| Crystal | Space group | System | Functional | Interstitial Li migration barrier along the lowest-energy path [eV] |
|---|---|---|---|---|
| tetragonal Ba2ZnN2 | I4/mmm, #139 | ion: Li, by: interstitial, directions: 1 | r2SCAN (on a learned potential's structures, which DFT didn't relax again where its forces were small, with any size correction from that potential's own relaxations) | 0.592 |